Crystal	Space group	Theory	Incompressibility [GPa]
InBF4	Pnma, no. 62	r2SCAN+rVV10	23
Sc3SeS3	I4132	DFT-r2SCAN	69